First-principles data

Sc/F co-doped SrTiO$_3$ perovskite (1 Sc replacing Ti and 1 F replacing O per 8 f.u.) (lowest-energy config. found, stress = 0, SG Cm) was studied in r2SCAN+rVV10 (remark: not checked against measurements), where its share of O in the valence band edge equals 0.97 and its share of Ti in the conduction band edge equals 0.93.
Within r2SCAN+rVV10, perovskite SrTiO$_3$ with 4 Sr replaced by Ca in a supercell of 8 formula units (one quasi-random cell, stress-free, space group Pmm2) (remark: not checked against measurements) is found to have a share of O in the valence band edge of 0.98 and a share of Ti in the conduction band edge of 0.94.
Within r2SCAN+rVV10, TiO$_2$ in the rutile structure with Al on 1 of the Ti sites and F on 1 of the O sites in 8 formula units (epitaxial (110) film at a biaxial strain of +2%, most stable of the arrangements tested, P1 structure) (remark: not checked against measurements) is found to have a share of O in the valence band edge of 0.97 and a share of Ti in the conduction band edge of 0.96.
an anatase TiO$_2$ supercell of 8 formula units with 1 Y substituting for Ti and 1 Cl for O (lowest-energy config. found, stress = 0, SG Cm) was studied in r2SCAN+rVV10 (remark: not checked against measurements; functionals give different space groups), where its share of O in the valence band edge equals 0.93 and its share of Ti in the conduction band edge equals 0.96.
Within r2SCAN+rVV10, the Ba$_2$TiO$_4$ member of the Ruddlesden-Popper homologous series ((001) film at +2% biaxial strain, space group Cmcm) (remark: not checked against measurements) is found to have a share of O in the valence band edge of 0.92, a share of Ba in the valence band edge of 0.05, a share of Ti in the conduction band edge of 0.88 and a share of O in the conduction band edge of 0.10.
an anatase TiO$_2$ supercell of 8 formula units with 1 Gd substituting for Ti and 1 F for O (lowest-energy config. found, stress = 0, SG Cm) was studied in r2SCAN+rVV10 (remark: not checked against measurements; 4f levels left out), where its share of O in the valence band edge equals 0.94 and its share of Ti in the conduction band edge equals 0.98.
Within r2SCAN+rVV10, Ruddlesden-Popper Sr2TiO4 ((001) film clamped to the lattice of LaNiO3, space group I4/mmm) (remark: not checked against measurements) is found to have a share of O in the valence band edge of 0.97 and a share of Ti in the conduction band edge of 0.95.
rutile-phase TiO$_2$ with 1 substitutional Ge on the Ti sublattice per 8-formula-unit supercell (epitaxial (001) film, 0% in-plane biaxial strain, C2/m symmetry) was studied in r2SCAN+rVV10 (remark: not checked against measurements), where its share of O in the valence band edge equals 0.98, its share of Ti in the conduction band edge equals 0.91 and its share of O in the conduction band edge equals 0.06.
Within r2SCAN+rVV10, rutile TiO2 with 1 Hf for Ti in 8 formula units ((001) film at 0% biaxial strain, space group C2/m) (remark: not checked against measurements) is found to have a share of O in the valence band edge of 0.98 and a share of Ti in the conduction band edge of 0.95.
Within r2SCAN+rVV10, rutile-type TiO$_2$ with 1 Sc and 1 Ta substituted on the Ti sublattice per 16-formula-unit cell (lowest arrangement found, stress-free, space group Fmm2) (remark: not checked against measurements; its symmetry isn't settled) is found to have a share of O in the valence band edge of 0.97 and a share of Ti in the conduction band edge of 0.96.
Within r2SCAN+rVV10, CaTiO$_3$ perovskite with 1 Mg on Ti sites and 1 oxygen vacancy per 8 f.u. (most stable arrangement identified, P1 cell fully relaxed at 0 GPa) (remark: not checked against measurements) is found to have a share of O in the valence band edge of 0.93 and a share of Ti in the conduction band edge of 0.95.
Within r2SCAN+rVV10, Be-substituted rocksalt MgO (2 Be_Mg per 16-f.u. cell) (pseudomorphic (001) film on NbN, one SQS supercell, P1 symmetry) (remark: not checked against measurements) is found to have a share of O in the valence band edge of 0.98, a share of O in the conduction band edge of 0.51, a share of Mg in the conduction band edge of 0.42 and a share of Be in the conduction band edge of 0.07.